{"compound": "NaBa2AgBr6", "space_group": "R3, no. 146", "method": "r2SCAN+D3(BJ)-ATM", "remark": "doubtful", "harmonic mean of the directional hole effective masses [mₑ]": 2.799}